Computed values

r2SCAN+rVV10 gives Rb<sub>5</sub>GeP<sub>3</sub> [Pnma] an electron DOS effective mass of 1.7 m_e, an effective density of states for electrons at T = 300 K of 5.3e+19 cm^-3, an energy offset of the second conduction band from the first of 0.00 eV, an effective mass (holes) of 3.2 m_e, a m<sub>h</sub>* (DOS) of 4.2 m_e and an effective density of states for holes at T = 300 K of 2.2e+20 cm^-3. r2SCAN+U gives Cs<sub>2</sub>U<sub>3</sub>TaO<sub>12</sub> [C2/m] an electron DOS effective mass of 22 m_e, an effective density of states for electrons at T = 300 K of 2.6e+21 cm^-3, an E(next same-spin CB) − E(lowest CB) of 0.00 eV, a m<sub>h</sub>* (DOS) of 23 m_e, an effective density of states for holes at T = 300 K of 2.7e+21 cm^-3 and a VB1–VB2 splitting in the spin channel of the VBM of 0.98 eV. r2SCAN+rVV10 gives C13H16Ru [P-1] an electron DOS effective mass of 8.3 m_e, an effective density of states for electrons at T = 300 K of 6e+20 cm^-3, an energy offset of the second conduction band from the first of 0.01 eV, an effective mass (holes) of 13 m_e, a m<sub>h</sub>* (DOS) of 10 m_e and an effective density of states for holes at T = 300 K of 8e+20 cm^-3. r2SCAN meta-GGA gives Li<sub>3</sub>SmTb<sub>2</sub>S<sub>6</sub> [C2/m] an electron DOS effective mass of 1.2 m_e, an effective density of states for electrons at T = 300 K of 3.2e+19 cm^-3, an energy offset of the second conduction band from the first of 0.61 eV, an effective mass (holes) of 0.96 m_e, a m<sub>h</sub>* (DOS) of 2.6 m_e and an effective density of states for holes at T = 300 K of 1e+20 cm^-3. r2SCAN+rVV10 predicts that Rb<sub>2</sub>HgSeBr<sub>6</sub> [I4/mmm] has an electron DOS effective mass of 1.3 m_e, an effective density of states for electrons at T = 300 K of 3.6e+19 cm^-3, an energy offset of the second conduction band from the first of 0.83 eV, an effective mass (holes) of 0.76 m_e, a m<sub>h</sub>* (DOS) of 3.4 m_e and an effective density of states for holes at T = 300 K of 1.6e+20 cm^-3. r2SCAN meta-GGA gives Na<sub>4</sub>Be(NH<sub>2</sub>)<sub>6</sub> [Fdd2] an electron DOS effective mass of 0.49 m_e, an effective density of states for electrons at T = 300 K of 8.5e+18 cm^-3, an energy offset of the second conduction band from the first of 1.15 eV, an effective mass (holes) of 8.0 m_e, a m<sub>h</sub>* (DOS) of 9.5 m_e and an effective density of states for holes at T = 300 K of 7.4e+20 cm^-3. r2SCAN meta-GGA predicts that CaCu3Sn4O12 [Im-3] has an electron DOS effective mass of 14 m_e, an effective density of states for electrons at T = 300 K of 1.3e+21 cm^-3, an E(next same-spin CB) − E(lowest CB) of 0.00 eV, a separation between the spin-up and spin-down conduction band minima of 0.02 eV, an effective mass (holes) of 6.0 m_e and a m<sub>h</sub>* (DOS) of 7.5 m_e. r2SCAN+rVV10 gives C<sub>6</sub>H<sub>7</sub>N<sub>2</sub>NaO<sub>6</sub> [P-1] an electron DOS effective mass of 8.9 m_e, an effective density of states for electrons at T = 300 K of 6.6e+20 cm^-3, an energy offset of the second conduction band from the first of 0.19 eV, an effective mass (holes) of 16 m_e, a m<sub>h</sub>* (DOS) of 11 m_e and an effective density of states for holes at T = 300 K of 9.1e+20 cm^-3. r2SCAN meta-GGA predicts that Li2DyYS4 [P2/m] has an electron DOS effective mass of 1.1 m_e, an effective density of states for electrons at T = 300 K of 2.9e+19 cm^-3, an energy offset of the second conduction band from the first of 0.01 eV, an effective mass (holes) of 0.96 m_e, a m<sub>h</sub>* (DOS) of 2.7 m_e and an effective density of states for holes at T = 300 K of 1.1e+20 cm^-3. r2SCAN meta-GGA predicts that Hf<sub>2</sub>SnF<sub>11</sub> [Ibam] has an electron DOS effective mass of 10 m_e, an effective density of states for electrons at T = 300 K of 7.9e+20 cm^-3, an E(next same-spin CB) − E(lowest CB) of 0.00 eV, an effective mass (holes) of 10 m_e, a m<sub>h</sub>* (DOS) of 11 m_e and an effective density of states for holes at T = 300 K of 9.3e+20 cm^-3. r2SCAN+rVV10 predicts that C<sub>8</sub>H<sub>9</sub>F<sub>2</sub>N<sub>3</sub>O<sub>4</sub> [P2<sub>1</sub>] has an electron DOS effective mass of 15 m_e, an effective density of states for electrons at T = 300 K of 1.5e+21 cm^-3, an energy offset of the second conduction band from the first of 0.00 eV, an effective mass (holes) of 5.5 m_e, a m<sub>h</sub>* (DOS) of 5.6 m_e and an effective density of states for holes at T = 300 K of 3.3e+20 cm^-3. r2SCAN+rVV10 gives K<sub>2</sub>PbUTe<sub>4</sub> [P2/m] an electron DOS effective mass of 6.1 m_e, an effective density of states for electrons at T = 300 K of 3.8e+20 cm^-3, an E(next same-spin CB) − E(lowest CB) of 0.22 eV, an effective mass (holes) of 1.3 m_e, a m<sub>h</sub>* (DOS) of 3.4 m_e and an effective density of states for holes at T = 300 K of 1.6e+20 cm^-3. r2SCAN meta-GGA gives Na4Sc3NpS8 [R-3m] an electron DOS effective mass of 1.4 m_e, an effective density of states for electrons at T = 300 K of 4e+19 cm^-3, an E(next same-spin CB) − E(lowest CB) of 0.00 eV, an effective mass (holes) of 1.2 m_e, a m<sub>h</sub>* (DOS) of 2.8 m_e and an effective density of states for holes at T = 300 K of 1.2e+20 cm^-3. r2SCAN+U predicts that RbCr5O8 [C2/m] has an electron DOS effective mass of 9.6 m_e, an effective density of states for electrons at T = 300 K of 7.5e+20 cm^-3, an E(next same-spin CB) − E(lowest CB) of 0.01 eV, an effective mass (holes) of 5.4 m_e, a m<sub>h</sub>* (DOS) of 5.2 m_e and an effective density of states for holes at T = 300 K of 2.9e+20 cm^-3. r2SCAN meta-GGA gives FrBiF<sub>6</sub> [R-3] an electron DOS effective mass of 1.2 m_e, an effective density of states for electrons at T = 300 K of 3.2e+19 cm^-3, an effective mass (holes) of 7.8 m_e, a m<sub>h</sub>* (DOS) of 16 m_e, an effective density of states for holes at T = 300 K of 1.6e+21 cm^-3 and an energy separation between the two highest valence bands of 0.00 eV. r2SCAN+rVV10 gives Mg3HgCl8 [R-3m] an electron DOS effective mass of 0.50 m_e, an effective density of states for electrons at T = 300 K of 9e+18 cm^-3, an energy offset of the second conduction band from the first of 2.87 eV, an effective mass (holes) of 1.8 m_e, a m<sub>h</sub>* (DOS) of 7.1 m_e and an effective density of states for holes at T = 300 K of 4.7e+20 cm^-3. r2SCAN+U predicts that CoF<sub>3</sub> [I4/mcm] has an electron DOS effective mass of 34 m_e, an effective density of states for electrons at T = 300 K of 5e+21 cm^-3, an E(next same-spin CB) − E(lowest CB) of 0.00 eV, an effective mass (holes) of 15 m_e, a m<sub>h</sub>* (DOS) of 24 m_e and an effective density of states for holes at T = 300 K of 3e+21 cm^-3. r2SCAN meta-GGA gives Na2ZnGe2S6 [Cc] an electron DOS effective mass of 1.3 m_e, an effective density of states for electrons at T = 300 K of 3.8e+19 cm^-3, an energy offset of the second conduction band from the first of 0.00 eV, an effective mass (holes) of 2.0 m_e, a m<sub>h</sub>* (DOS) of 1.8 m_e and an effective density of states for holes at T = 300 K of 6.3e+19 cm^-3. r2SCAN+rVV10 predicts that Rb2P3 [Fmmm] has an electron DOS effective mass of 0.73 m_e, an effective density of states for electrons at T = 300 K of 1.6e+19 cm^-3, an energy offset of the second conduction band from the first of 0.38 eV, an effective mass (holes) of 0.86 m_e, a m<sub>h</sub>* (DOS) of 0.89 m_e and an effective density of states for holes at T = 300 K of 2.1e+19 cm^-3. r2SCAN meta-GGA predicts that NH<sub>4</sub>ZnBP<sub>2</sub>O<sub>8</sub> [P-1] has an electron DOS effective mass of 0.57 m_e, an effective density of states for electrons at T = 300 K of 1.1e+19 cm^-3, an energy offset of the second conduction band from the first of 2.10 eV, an effective mass (holes) of 13 m_e, a m<sub>h</sub>* (DOS) of 9.5 m_e and an effective density of states for holes at T = 300 K of 7.4e+20 cm^-3. r2SCAN meta-GGA gives Ba<sub>3</sub>LaPu<sub>2</sub>O<sub>9</sub> [C2/m] an electron DOS effective mass of 22 m_e, an effective density of states for electrons at T = 300 K of 2.5e+21 cm^-3, an E(next same-spin CB) − E(lowest CB) of 0.61 eV, a m<sub>h</sub>* (DOS) of 17 m_e, an effective density of states for holes at T = 300 K of 1.8e+21 cm^-3 and a VB1–VB2 splitting in the spin channel of the VBM of 0.62 eV. r2SCAN+rVV10 predicts that K<sub>3</sub>Au<sub>3</sub>Bi<sub>2</sub> [R-3m] has an electron DOS effective mass of 0.41 m_e, an effective density of states for electrons at T = 300 K of 6.6e+18 cm^-3, an energy offset of the second conduction band from the first of 0.79 eV, an effective mass (holes) of 0.51 m_e, a m<sub>h</sub>* (DOS) of 1.7 m_e and an effective density of states for holes at T = 300 K of 5.7e+19 cm^-3. r2SCAN+rVV10 predicts that C10H13NO5Rh [P-1] has an electron DOS effective mass of 7.7 m_e, an effective density of states for electrons at T = 300 K of 5.4e+20 cm^-3, an energy offset of the second conduction band from the first of 0.01 eV, a m<sub>h</sub>* (DOS) of 29 m_e, an effective density of states for holes at T = 300 K of 3.8e+21 cm^-3 and an energy separation between the two highest valence bands of 0.02 eV. r2SCAN+U predicts that Y<sub>2</sub>NiGeO<sub>6</sub> [P2<sub>1</sub>/c] has an electron DOS effective mass of 3.1 m_e, an effective density of states for electrons at T = 300 K of 1.4e+20 cm^-3, an E(next same-spin CB) − E(lowest CB) of 0.12 eV, an effective mass (holes) of 3.0 m_e, a m<sub>h</sub>* (DOS) of 4.3 m_e and an effective density of states for holes at T = 300 K of 2.2e+20 cm^-3.